First-principles data

[r²SCAN+rVV10 with HSE06 band edges] Cl₂NbSe₂ (P1̄), Nb vacancy defect (VNb), under the most favorable growth conditions for the defect (remark: further charges may be stable): formation energy with Fermi level in mid gap = 1.48 eV
[HSE06] SnO2 (P42/mnm), Si migration by the interstitial mechanism, rutile, charge +4 (remark: In r2SCAN a form with the displaced host atom further from the guest, or the host further rearranged, lies up to 0.2 eV below the lowest compact form): migration barrier (along [0 0 1]) = 0.26 eV
[HSE06] diindium triselenide (In₂Se₃) (Cc), substitutional Zn on the In site (ZnIn), 4a position with (x, y, z) = (0.03, 0.26, 0.5) (remark: further charges may be stable): transition level above valence band (0/-1) = 0.18 eV, transition level below conduction band (0/-1) = 1.30 eV
[HSE06] F₁₂Sb₂Sr (P1̄), F self-interstitial (Fᵢ): transition level above valence band (+1/0) = 2.06 eV, transition level below conduction band (+1/0) = 5.18 eV, transition level above valence band (0/-1) = 2.67 eV, transition level below conduction band (0/-1) = 4.57 eV
[r²SCAN with HSE06 band edges] O₁₂Sc₆Te (R3̄), O self-interstitial (Oᵢ): transition level above valence band (+2/+1) = 0.43 eV, transition level below conduction band (+2/+1) = 4.98 eV, transition level above valence band (+1/0) = 1.29 eV, transition level below conduction band (+1/0) = 4.12 eV, transition level above valence band (0/-2) = 2.51 eV, transition level below conduction band (0/-2) = 2.89 eV
[r²SCAN with HSE06 band edges] tetragonal yttrium tantalate (I4₁/a), O vacancy defect (VO) (remark: further charges may be stable): zero phonon line (hole capture at charge +1) = 3.45 eV, relaxation energy (hole capture at charge +1) = 1.39 eV, mean phonon energy (hole capture at charge +1) = 43 meV, lower bound on the Huang Rhys factor (hole capture at charge +1) = 32.2, classical barrier to nonradiative capture (hole capture at charge +1) = 0.77 eV, emission peak if radiative (hole capture at charge +1) = 2.07 eV
[HSE06] IGZO (InGaZnO₄) (P2/m), vacancy-Sn pair (VGa–SnGa), alloy with ordered site occupancy (remark: shallow levels aren't counted): lowest stable charge = -2 e
[r2SCAN] Ag2MnCr2Se6 (C2/m), (13-1) surface, ending in AgSe3 over MnCr2: moment within spheres of topmost atoms (Cr) = 2.88 μB, moment within spheres of topmost atoms (Mn) = 3.72 μB